When a periodically ordered alloy containing 1 W_Ti per 8 Ti lattice sites in titanium mononitride in Fm-3m, No. 225 (neutral Ti7WN8 cell of symmetry Fm-3m) is calculated with r²SCAN (remark: good to about 1 Å³), the volume difference from the pure host crystal per tungsten atom is 1.0 Å³.